Computed values

At the BEEF-vdW level, FeCoSi (iron cobalt silicide) [Pnma] (compare: mixture) shows a BEEF-vdW formation energy of -0.330 eV/atom, a BEEF-vdW ensemble standard deviation of the formation energy of 0.140 eV/atom, an ensemble error estimate for the energy with respect to the mixture of competing phases of 12 meV per atom and a fraction of ensemble samples in which its formation from the competing phases is energetically favourable of 0.00 %.